Computed values

r2SCAN+rVV10//rev-vdW-DF2 gives Ti$_5$P$_3$ in Pnma, orthorhombic (remark: not checked against measurements) a formation free energy at 200 °C with harmonic phonons, referenced to solid Ti and black phosphorus of -1.229 eV/atom, a formation free energy at 300 °C with harmonic phonons, referenced to solid Ti and black phosphorus of -1.224 eV/atom and a formation free energy at 400 °C with harmonic phonons, referenced to solid Ti and black phosphorus of -1.219 eV/atom.
rev-vdW-DF2 gives Rh3P2 in P-4m2 (remark: not checked against measurements; has imaginary modes) a formation free energy at 200 °C with harmonic phonons, referenced to solid Rh and black phosphorus of -0.672 eV/atom, a formation free energy at 300 °C with harmonic phonons, referenced to solid Rh and black phosphorus of -0.674 eV/atom and a formation free energy at 400 °C with harmonic phonons, referenced to solid Rh and black phosphorus of -0.676 eV/atom.
rev-vdW-DF2 predicts that AlB2-type TiB2 in P6/mmm (remark: not checked against measurements) has a ΔG$_f$(200 °C), harmonic approximation of -1.067 eV/atom, a ΔG$_f$(300 °C), harmonic approximation of -1.063 eV/atom and a ΔG$_f$(400 °C), harmonic approximation of -1.058 eV/atom.
RPBE//rev-vdW-DF2 predicts that C36 TaZn2 in P63/mmc (remark: not checked against measurements) has a ΔG$_f$(200 °C), harmonic approximation of -0.022 eV/atom, a ΔG$_f$(300 °C), harmonic approximation of -0.014 eV/atom and a ΔG$_f$(400 °C), harmonic approximation of -0.005 eV/atom.
RPBE//rev-vdW-DF2 gives tantalum(V) nitride in Cmcm, orthorhombic (remark: not checked against measurements) a Gibbs energy of formation, harmonic approximation, 200 °C, N$_2$ pressure 1 bar, from solid Ta of -0.607 eV/atom, a Gibbs energy of formation, harmonic approximation, 300 °C, N$_2$ pressure 1 bar, from solid Ta of -0.551 eV/atom and a Gibbs energy of formation, harmonic approximation, 400 °C, N$_2$ pressure 1 bar, from solid Ta of -0.495 eV/atom.
optB88-vdW//rev-vdW-DF2 gives niobium tetrachloride in C2/m, monoclinic (remark: not checked against measurements) a Gibbs energy of formation, harmonic approximation, 200 °C, Cl$_2$ pressure 1 bar, from solid Nb of -1.225 eV/atom, a Gibbs energy of formation, harmonic approximation, 300 °C, Cl$_2$ pressure 1 bar, from solid Nb of -1.162 eV/atom and a Gibbs energy of formation, harmonic approximation, 400 °C, Cl$_2$ pressure 1 bar, from solid Nb of -1.099 eV/atom.
RPBE//rev-vdW-DF2 gives tantalum pentachloride in C2/m, monoclinic (remark: not checked against measurements; has imaginary modes) a Gibbs energy of formation, harmonic approximation, 200 °C, Cl$_2$ pressure 1 bar, from solid Ta of -0.967 eV/atom, a Gibbs energy of formation, harmonic approximation, 300 °C, Cl$_2$ pressure 1 bar, from solid Ta of -0.904 eV/atom and a Gibbs energy of formation, harmonic approximation, 400 °C, Cl$_2$ pressure 1 bar, from solid Ta of -0.842 eV/atom.
r2SCAN+rVV10//rev-vdW-DF2 predicts that CrB-type HfAl (remark: not checked against measurements) has a ΔG$_f$(200 °C), harmonic approximation of -0.434 eV/atom, a ΔG$_f$(300 °C), harmonic approximation of -0.429 eV/atom and a ΔG$_f$(400 °C), harmonic approximation of -0.425 eV/atom.
rev-vdW-DF2 predicts that orthorhombic dicobalt phosphide (remark: not checked against measurements; a lower electronic state may exist) has a formation free energy at 200 °C with harmonic phonons, referenced to solid Co and black phosphorus of -0.515 eV/atom, a formation free energy at 300 °C with harmonic phonons, referenced to solid Co and black phosphorus of -0.513 eV/atom and a formation free energy at 400 °C with harmonic phonons, referenced to solid Co and black phosphorus of -0.511 eV/atom.
r2SCAN+rVV10//rev-vdW-DF2 gives molybdenum trifluoride in R-3c, rhombohedral (remark: not checked against measurements; has imaginary modes; open d shells are described poorly without a U) a Gibbs energy of formation, harmonic approximation, 200 °C, F$_2$ pressure 1 bar, from solid Mo of -2.319 eV/atom, a Gibbs energy of formation, harmonic approximation, 300 °C, F$_2$ pressure 1 bar, from solid Mo of -2.262 eV/atom and a Gibbs energy of formation, harmonic approximation, 400 °C, F$_2$ pressure 1 bar, from solid Mo of -2.206 eV/atom.
rev-vdW-DF2 gives HgI2-type zinc chloride (remark: not checked against measurements; has imaginary modes) a Gibbs energy of formation, harmonic approximation, 200 °C, Cl$_2$ pressure 1 bar, from solid Zn of -1.012 eV/atom, a Gibbs energy of formation, harmonic approximation, 300 °C, Cl$_2$ pressure 1 bar, from solid Zn of -0.961 eV/atom and a Gibbs energy of formation, harmonic approximation, 400 °C, Cl$_2$ pressure 1 bar, from solid Zn of -0.910 eV/atom.
r2SCAN+rVV10//rev-vdW-DF2 predicts that Ti$_8$C$_5$ in R-3m, rhombohedral (remark: not checked against measurements) has a ΔG$_f$(200 °C), harmonic approximation of -0.869 eV/atom, a ΔG$_f$(300 °C), harmonic approximation of -0.864 eV/atom and a ΔG$_f$(400 °C), harmonic approximation of -0.860 eV/atom.
optB88-vdW//rev-vdW-DF2 gives rhombohedral Al4C3 in R-3m (remark: not checked against measurements) a ΔG$_f$(200 °C), harmonic approximation of -0.240 eV/atom, a ΔG$_f$(300 °C), harmonic approximation of -0.235 eV/atom and a ΔG$_f$(400 °C), harmonic approximation of -0.230 eV/atom.
RPBE//rev-vdW-DF2 predicts that Pd2Si in P-62m (remark: not checked against measurements; counts from a falsely ferromagnetic state of an element) has a ΔG$_f$(200 °C), harmonic approximation of -0.683 eV/atom, a ΔG$_f$(300 °C), harmonic approximation of -0.686 eV/atom and a ΔG$_f$(400 °C), harmonic approximation of -0.689 eV/atom.
rev-vdW-DF2 predicts that tantalum monoboride in Cmcm, orthorhombic (remark: not checked against measurements) has a ΔG$_f$(200 °C), harmonic approximation of -0.804 eV/atom, a ΔG$_f$(300 °C), harmonic approximation of -0.800 eV/atom and a ΔG$_f$(400 °C), harmonic approximation of -0.796 eV/atom.
optB88-vdW//rev-vdW-DF2 predicts that α-molybdenum monoboride (remark: not checked against measurements) has a ΔG$_f$(200 °C), harmonic approximation of -0.460 eV/atom, a ΔG$_f$(300 °C), harmonic approximation of -0.460 eV/atom and a ΔG$_f$(400 °C), harmonic approximation of -0.461 eV/atom.
RPBE//rev-vdW-DF2 predicts that A15 triniobium aluminide in Pm-3n, cubic (remark: not checked against measurements) has a ΔG$_f$(200 °C), harmonic approximation of -0.188 eV/atom, a ΔG$_f$(300 °C), harmonic approximation of -0.188 eV/atom and a ΔG$_f$(400 °C), harmonic approximation of -0.188 eV/atom.
rev-vdW-DF2 gives L12 NbZn$_3$ in Pm-3m, cubic (remark: not checked against measurements) a ΔG$_f$(200 °C), harmonic approximation of -0.125 eV/atom, a ΔG$_f$(300 °C), harmonic approximation of -0.117 eV/atom and a ΔG$_f$(400 °C), harmonic approximation of -0.108 eV/atom.
r2SCAN+rVV10//rev-vdW-DF2 gives hafnium diphosphide in Pnma, orthorhombic (remark: not checked against measurements) a formation free energy at 200 °C with harmonic phonons, referenced to solid Hf and black phosphorus of -1.025 eV/atom, a formation free energy at 300 °C with harmonic phonons, referenced to solid Hf and black phosphorus of -1.020 eV/atom and a formation free energy at 400 °C with harmonic phonons, referenced to solid Hf and black phosphorus of -1.016 eV/atom.
r2SCAN+rVV10//rev-vdW-DF2 predicts that rocksalt nickel hydride (remark: not checked against measurements) has a Gibbs energy of formation, harmonic approximation, 200 °C, H$_2$ pressure 1 bar, from solid Ni of 0.091 eV/atom, a Gibbs energy of formation, harmonic approximation, 300 °C, H$_2$ pressure 1 bar, from solid Ni of 0.120 eV/atom and a Gibbs energy of formation, harmonic approximation, 400 °C, H$_2$ pressure 1 bar, from solid Ni of 0.148 eV/atom.
rev-vdW-DF2 predicts that D022 vanadium trialuminide in I4/mmm, tetragonal (remark: not checked against measurements) has a ΔG$_f$(200 °C), harmonic approximation of -0.240 eV/atom, a ΔG$_f$(300 °C), harmonic approximation of -0.232 eV/atom and a ΔG$_f$(400 °C), harmonic approximation of -0.224 eV/atom.
optB88-vdW//rev-vdW-DF2 predicts that ZnI2 in I41/acd (remark: not checked against measurements) has a Gibbs energy of formation, harmonic approximation, 200 °C, I2 pressure 1 bar, from solid Zn of -0.649 eV/atom, a Gibbs energy of formation, harmonic approximation, 300 °C, I2 pressure 1 bar, from solid Zn of -0.598 eV/atom and a Gibbs energy of formation, harmonic approximation, 400 °C, I2 pressure 1 bar, from solid Zn of -0.548 eV/atom.
optB88-vdW//rev-vdW-DF2 gives Ti$_7$Br$_{16}$ in Pnnm, orthorhombic (remark: not checked against measurements; has imaginary modes; open d shells are described poorly without a U) a Gibbs energy of formation, harmonic approximation, 200 °C, Br$_2$ pressure 1 bar, from solid Ti of -1.203 eV/atom, a Gibbs energy of formation, harmonic approximation, 300 °C, Br$_2$ pressure 1 bar, from solid Ti of -1.146 eV/atom and a Gibbs energy of formation, harmonic approximation, 400 °C, Br$_2$ pressure 1 bar, from solid Ti of -1.089 eV/atom.
RPBE//rev-vdW-DF2 predicts that Ta3O8 in Pmma (remark: not checked against measurements; open d shells are described poorly without a U) has a Gibbs energy of formation, harmonic approximation, 200 °C, O$_2$ pressure 1 bar, from solid Ta of -2.169 eV/atom, a Gibbs energy of formation, harmonic approximation, 300 °C, O$_2$ pressure 1 bar, from solid Ta of -2.105 eV/atom and a Gibbs energy of formation, harmonic approximation, 400 °C, O$_2$ pressure 1 bar, from solid Ta of -2.043 eV/atom.